Calculated properties

- ZrGe3O8 in C2/m: GGA-PBEsol mean distance d_avg of the 6 nearest atoms from the Zr site 2.068 Å
- ZrSiO4 in C2/m: GGA-PBEsol mean distance d_avg of the 6 nearest atoms from the Zr site 2.104 Å
- ZrSnSi2O8 in Pm: GGA-PBEsol mean distance d_avg of the 6 nearest atoms from the Zr site 2.063 Å
- ordered Zr0.5Ti0.5Se1.5Te0.5 in P21/m: rev-vdW-DF2 mean distance d_avg of the 6 nearest atoms from the Zr site 2.776 Å
- ZrSSe in P2/m: r²SCAN+D3(BJ) mean distance d_avg of the 6 nearest atoms from the Zr site 2.626 Å
- ZrSnS4 in C2/m: PBE+D3(BJ) mean distance d_avg of the 6 nearest atoms from the Zr site 2.571 Å
- Zr5C2N3 in C2/m: r²SCAN mean distance d_avg of the 6 nearest atoms from the Zr site 2.320 Å
- Zr2WTiO8 in Pm: GGA-PBEsol mean distance d_avg of the 6 nearest atoms from the Zr site 2.084 Å
- WZrSi2O8 in Pm: GGA-PBE mean distance d_avg of the 6 nearest atoms from the Zr site 2.118 Å
- HfZr5C3N3 in Cm: r²SCAN mean distance d_avg of the 6 nearest atoms from the Zr site 2.321 Å
- Zr5Nb2N7 in C2/m: GGA-PBE mean distance d_avg of the 6 nearest atoms from the Zr site 2.276 Å
- ordered ZrS1.25Se0.75 in Pm: PBE+D3(BJ) mean distance d_avg of the 6 nearest atoms from the Zr site 2.605 Å